DFT results

r2SCAN0 predicts that HgS₆Zn₅ [P3m1] has a computed largest Eg near the Fermi energy of 2.952 eV and a computed highest occupied to lowest unoccupied eigenvalue gap of 2.952 eV.
r2SCAN0 gives Be₆BrCd₂Te₁₁Zn₄ [Cm] (middle pair) (remark: doubtful) a computed largest Eg near the Fermi energy of 2.413 eV.
DFT-HSE06 gives PtS₃Se₅Sn₃ [P3m1] a computed largest Eg near the Fermi energy of 0.858 eV and a computed highest occupied to lowest unoccupied eigenvalue gap of 0.858 eV.
HISS predicts that a neutral tellurium self-interstitial (Teᵢ) in Cd₆MgSe₆Te [R3m] (42-atom cell) has a computed largest Eg near the Fermi energy of 1.587 eV and a computed highest occupied to lowest unoccupied eigenvalue gap of 1.587 eV.
DD-RSH-CAM gives the neutral antimony vacancy (V_Sb) (site 2 of 2) in ordered AlP₀.₁₂₅As₀.₆₂₅Sb₀.₂₅ [Pm] (64-atom cell) a computed largest Eg near the Fermi energy of 0.867 eV, a computed highest occupied to lowest unoccupied eigenvalue gap of 0.867 eV, a total magnetic moment per cell of 1 μB and a maximum spin magnetic moment on a single atom of 0.137 μB.
HISS gives a fluorine atom occupying an oxygen lattice site (F_O) (site 1 of 3) in NaH₃N₂C₂O₃ [P2₁/m] (1 in 12) a computed largest Eg near the Fermi energy of 3.088 eV, a computed highest occupied to lowest unoccupied eigenvalue gap of 3.088 eV, a total magnetic moment per cell of 1 μB and a maximum spin magnetic moment on a single atom of 0.385 μB.
DFT-HSE06 gives an indium atom occupying a cadmium lattice site (In_Cd) in CdCu₂O₄ [I4₁/a] (1 in 4) a computed largest Eg near the Fermi energy of 1.465 eV and a computed highest occupied to lowest unoccupied eigenvalue gap of 0.000 eV.
M06-2X gives In3Ga5Se4S4 [P3m1] a computed largest Eg near the Fermi energy of 4.096 eV and a computed highest occupied to lowest unoccupied eigenvalue gap of 4.096 eV.